{"compound": "cleavage of SiH2Cl2* into SiH2Cl* and Cl* on the (100) face of Co/Si-terminated CoSi predosed with 2.6 acac per square nanometre", "system": "1.56 nm² cell, acac: acetylacetonate", "method": "rev-vdW-DF2", "remark": "the barrier may be too low, as DFT didn't follow the whole path", "Si-Cl distance in the transition state (breaking bond) [Å]": 2.62, "magnitude of the transition state's imaginary frequency (rigid slab) [cm-1]": 61, "net Bader charge on the adsorbate in the transition state [e]": -0.54, "zero-point correction to the forward barrier [eV]": -0.05}